Calculated properties

Within LDA+U, Co$_{4}$P$_{4}$TeSe$_{3}$ (Pc) (remark: doubtful: it includes the strain energy of another functional's geometry) is found to have a ΔH$_{mix}$ relative to CoPSe (Pbca) and CoPTe (Pbca) of 20.40 meV atom⁻¹.